First-principles data

## Pd impurity at the fcc-Cu Σ13(320)[001] STGB, X_Cu substitutional at the GB, distance to GB plane 2.7 Å, one X atom per 0.69 nm²
DFT-r2SCAN results
remark: this method missed its lab check
solute segregation energy, referenced to a substitutional site in bulk Cu (negative values favour segregation): -0.10 eV